Calculated properties

## [La(NH₃)(OH)(H₂O)₇]2+ cation in aqueous media, tricapped trigonal prismatic, singlet
B3LYP-D4/C-PCM with no outer waters results
O–H bond length of the H with the most positive partial charge: 0.970 Å
zero-point vibrational energy: 562.3 kJ/mol
coordination number of La: 9

## [Bi(C₂H₃O₂)(H₂O)₆]2+ cation in aqueous media, dodecahedral, singlet, ligand bound by 2 carboxyl O; ligand, in any protonation state: acetate
B3LYP-D4/C-PCM with no outer waters results
O–H bond length of the H with the most positive partial charge: 0.972 Å
zero-point vibrational energy: 508.7 kJ/mol
coordination number of Bi: 8

## aqueous [Ni(CH4N2O)(H2O)5]²⁺, octahedral, triplet, ligand bound by 1 carbonyl O; ligand, in any protonation state: urea
B3LYP-D4/C-PCM with no outer waters results
O–H bond length of the H with the most positive partial charge: 0.972 Å
zero-point vibrational energy: 493.9 kJ/mol
coordination number of Ni: 6

## [Ga(OH)₃(H₂O)₂]⁰(aq), trigonal bipyramidal, S = 0
B3LYP-D4/C-PCM with no outer waters results
O–H bond length of the H with the most positive partial charge: 0.972 Å
zero-point vibrational energy: 232.1 kJ/mol
coordination number of Ga: 5

## aqueous [Au(OH)(H2O)3]²⁺, square planar, singlet
B3LYP-D4/C-PCM with no outer waters results
O–H bond length of the H with the most positive partial charge: 0.981 Å
zero-point vibrational energy: 239.1 kJ/mol
coordination number of Au: 4

## [SnF₃(H₂O)₃]⁺ dissolved in water, singlet state, octahedral geometry
B3LYP-D4/C-PCM with no outer waters results
O–H bond length of the H with the most positive partial charge: 0.977 Å
zero-point vibrational energy: 212.7 kJ/mol
coordination number of Sn: 6

## [MoO₂(H₂PO₄)₂(H₂O)₂]⁰(aq), distorted octahedral, singlet, ligand bound by 2 phosphoryl O, protonated at phosphoryl O ×4; ligand, in any protonation state: phosphate
B3LYP-D4/C-PCM with no outer waters results
O–H bond length of the H with the most positive partial charge: 0.974 Å
zero-point vibrational energy: 356.7 kJ/mol
coordination number of Mo: 6

## [Ba(C₂H₄O₇P₂)(H₂O)₆]²⁻ in aqueous solution, distorted capped square antiprismatic, singlet, ligand bound by 3 phosphoryl O, protonated at alcohol O; ligand, in any protonation state: 1-hydroxyethane-1,1-diphosphonate
B3LYP-D4/C-PCM with no outer waters results
O–H bond length of the H with the most positive partial charge: 0.970 Å
zero-point vibrational energy: 590.7 kJ/mol
coordination number of Ba: 9

## [In(S₂O₃)(H₂O)₅]⁺ dissolved in water, octahedral, singlet, ligand bound by 1 S; ligand, in any protonation state: thiosulfate
B3LYP-D4/C-PCM with no outer waters results
O–H bond length of the H with the most positive partial charge: 0.974 Å
zero-point vibrational energy: 368.0 kJ/mol
coordination number of In: 6

## [RuO(NH₃)(H₂O)₄]2+ cation in aqueous media, six-coordinate octahedral, total spin 1
B3LYP-D4/C-PCM with no outer waters results
O–H bond length of the H with the most positive partial charge: 0.974 Å
zero-point vibrational energy: 380.8 kJ/mol
coordination number of Ru: 6

## [Cr(C₂H₃N₃)(OH)(H₂O)₄]2+ cation in aqueous media, octahedral, quartet, ligand bound by 1 ring N, protonated at ring N; ligand, in any protonation state: 1,2,4-triazole
B3LYP-D4/C-PCM with no outer waters results
O–H bond length of the H with the most positive partial charge: 0.973 Å
zero-point vibrational energy: 462.4 kJ/mol
coordination number of Cr: 6

## aqueous [Sn(C2H3N3)(H2O)3]²⁺, distorted seesaw, singlet, ligand bound by 1 ring N, protonated at ring N; ligand, in any protonation state: 1,2,4-triazole
B3LYP-D4/C-PCM with no outer waters results
O–H bond length of the H with the most positive partial charge: 0.974 Å
zero-point vibrational energy: 353.8 kJ/mol
coordination number of Sn: 4

## aqueous [Hf(SO3)(OH)2(H2O)3], pentagonal bipyramidal, singlet, ligand bound by 2 O; ligand, in any protonation state: sulfite
B3LYP-D4/C-PCM with no outer waters results
O–H bond length of the H with the most positive partial charge: 0.971 Å
zero-point vibrational energy: 288.7 kJ/mol
coordination number of Hf: 7

## [Fe(H₃SiO₄)(OH)(H₂O)₄]⁺ dissolved in water, octahedral, sextet, ligand bound by 1 O, protonated at O ×3; ligand, in any protonation state: silicate
B3LYP-D4/C-PCM with no outer waters results
O–H bond length of the H with the most positive partial charge: 0.972 Å
zero-point vibrational energy: 418.9 kJ/mol
coordination number of Fe: 6

## [Ge(C₂H₄NO₂)(OH)₄]- in aqueous media, octahedral, singlet, ligand bound by 1 amine N and 1 carboxyl O; ligand, in any protonation state: glycinate
B3LYP-D4/C-PCM with no outer waters results
O–H bond length of the H with the most positive partial charge: 0.968 Å
zero-point vibrational energy: 325.7 kJ/mol
coordination number of Ge: 6

## aqueous [Ga(SO3)(H2O)5]⁺, octahedral, singlet, ligand bound by 1 O; ligand, in any protonation state: sulfite
B3LYP-D4/C-PCM with no outer waters results
O–H bond length of the H with the most positive partial charge: 0.974 Å
zero-point vibrational energy: 362.0 kJ/mol
coordination number of Ga: 6